(0 1 0)-oriented monoclinic LaSbP2 surface (Cm), t_film = 7.9 Å by PBEsol → EA 4.34 eV
NbW3S7Te (P3m1) by r2SCAN+D3(BJ) → lattice constant a 3.249 angstrom, unit-cell parameter c 25.09 angstrom
monoclinic BaSi2 (C2/m), Ga_Si center (site 2 of 2), on 1 of 16 sublattice sites by LDA (remark: doubtful: the average over energy may be far from the value at the Fermi level itself, and can even change the other way) → density of states within about 0.4 eV of the Fermi energy 0.407 states/eV per atom
Pd2Ni6N (Fm-3m), (111) surface, 8.4 Å film by SevenNet-l3i5 (machine-learned potential) → specific surface energy 1.59 J m⁻²
cubic Pt12SnPb3 (Im-3m) by r2SCAN → theoretical energy gap 0.00 eV
2H delafossite CuAlO2, Ta_Cu center, 12.5% Ta-doped by PBEsol (remark: doubtful: the moment doesn't fit the electron count, so bands are partly filled on this k-mesh) → theoretical E_gap (HOMO-LUMO) 0.000 eV
monoclinic TaW3Si8 (C2/m) by PET-OMat-S (machine-learned potential) → ΔHf -0.35 eV/atom
hexagonal ZrWN2 (P-6m2), neutral W_i center, 32-atom cell, chemical potentials of the pure elements by r2SCAN (remark: doubtful) → defect formation enthalpy ΔHf 3.79 eV